Calculated properties

Compound & Symmetry & System & Functional & Remark & Solution energy of Cr under Ru-rich conditions, relative to bulk Cr [eV] & Solution energy of Cr under Ti-rich conditions, relative to bulk Cr [eV] \\
\hline
RuTi & Pm$\bar{3}$m & $\mathrm{Cr_{Ru}}$ defect, rich limits set by the pure elements or spontaneous vacancies, ignoring other compounds & r2SCAN & not checked against measurements & 1.61 & -0.08 \\